First-principles data

r2SCAN meta-GGA predicts that an iridium-on-silicon substitution (IrSi) in reidite (zirconium orthosilicate) (12.5% Ir substitution) has a length of lattice vector a of 4.789 Å, a c-axis lattice parameter of 10.52 Å, a doped-site bond distance d_avg, averaged over the 4 nearest neighbours of 1.935 Å and a relative change in volume per atom of 1.871 %.
r2SCAN+D3(BJ) predicts that a bromine-on-tellurium substitution (BrTe) in MoSTe [P-6m2] (1 in every 8 substituted) has a length of lattice vector a of 3.331 Å, a c-axis lattice parameter of 13.13 Å, a doped-site bond distance d_avg, averaged over the 3 nearest neighbours of 2.577 Å and a relative change in volume per atom of -1.279 %.
r2SCAN meta-GGA predicts that a phosphorus-on-nitrogen substitution (PN) in a sheet of HfNAt (1 in every 8 substituted) has a length of lattice vector a of 3.762 Å, a unit-cell edge length b of 4.280 Å, a separation of the outermost nuclei along the surface normal of 6.457 Å, a doped-site bond distance d_avg, averaged over the 4 nearest neighbours of 2.479 Å and a relative change in area per atom of 3.931 %.
r2SCAN meta-GGA predicts that SrCa2Ga2 [P4/mbm] has a length of lattice vector a of 8.309 Å and a c-axis lattice parameter of 4.358 Å.
r2SCAN meta-GGA gives Al5As4Sb [Imm2] a length of lattice vector a of 4.084 Å, a unit-cell edge length b of 20.44 Å, a c-axis lattice parameter of 5.770 Å, a mass density of 3.835 g/cc, an avg. NN distance r_NN of 2.478 Å and an average distance between As and its 4 nearest neighbours of 2.472 Å.
r2SCAN meta-GGA predicts that V2W3CN4 [P3m1] has a length of lattice vector a of 2.837 Å and a c-axis lattice parameter of 13.82 Å.
r2SCAN meta-GGA gives Ag substituting for Au in PtPd2Au [C2/m] (1 in 9) a length of lattice vector a of 4.840 Å, a unit-cell edge length b of 2.794 Å, a c-axis lattice parameter of 9.363 Å, a doped-site bond distance d_avg, averaged over the 12 nearest neighbours of 2.815 Å and a relative change in volume per atom of -0.101 %.
r2SCAN meta-GGA gives a cadmium-on-molybdenum substitution (CdMo) in β-molybdenum digermanide (1 in every 9 substituted) a length of lattice vector a of 3.349 Å, a c-axis lattice parameter of 8.301 Å, a doped-site bond distance d_avg, averaged over the 10 nearest neighbours of 2.823 Å and a relative change in volume per atom of 3.150 %.
r2SCAN meta-GGA gives BaPd3Ge [Imma] a length of lattice vector a of 5.774 Å, a unit-cell edge length b of 9.407 Å and a c-axis lattice parameter of 8.026 Å.
r2SCAN meta-GGA predicts that an aluminum-on-gallium substitution (AlGa) (6-fold site) in Y3Cu2Ga9 [C2/m] (1 in every 18 substituted) (remark: doubtful: the cells may differ in a second way, such as a distortion that only some of them made, so their differences needn't come from the stated change) has a length of lattice vector a of 12.82 Å, a unit-cell edge length b of 9.907 Å, a c-axis lattice parameter of 4.159 Å, a doped-site bond distance d_avg, averaged over the 6 nearest neighbours of 2.660 Å and a relative change in volume per atom of 0.304 %.
r2SCAN meta-GGA predicts that a lithium-on-gallium substitution (LiGa) in Au5AgGa [P4/mmm] (1 in every 4 substituted) has a length of lattice vector a of 4.134 Å, a c-axis lattice parameter of 7.293 Å, a doped-site bond distance d_avg, averaged over the 8 nearest neighbours of 2.562 Å and a relative change in volume per atom of -1.107 %.
r2SCAN meta-GGA predicts that RuRh5Pd2 [I4/mmm] has a length of lattice vector a of 3.819 Å and a c-axis lattice parameter of 15.35 Å.
GGA-PBEsol gives Nb5Ru [C2/m] a length of lattice vector a of 4.567 Å, a unit-cell edge length b of 13.66 Å and a c-axis lattice parameter of 3.214 Å.
HSE06 hybrid DFT gives barium hexafluorostannate [Fm-3m] a length of lattice vector a of 9.119 Å, a mass density of 3.241 g/cc, an avg. NN distance r_NN of 2.051 Å and a smallest interatomic separation of 1.975 Å.
r2SCAN meta-GGA predicts that a gallium-on-tin substitution (GaSn) in PdAuSn4 [P4/mmm] (1 in every 16 substituted) has a length of lattice vector a of 4.626 Å, a c-axis lattice parameter of 6.625 Å, a doped-site bond distance d_avg, averaged over the 10 nearest neighbours of 3.051 Å and a relative change in volume per atom of -1.492 %.
r2SCAN meta-GGA gives Ti2Si [P63/mmc] a length of lattice vector a of 4.424 Å, a c-axis lattice parameter of 5.295 Å, a mass density of 4.581 g/cc, an avg. NN distance r_NN of 2.585 Å and a smallest interatomic separation of 2.554 Å.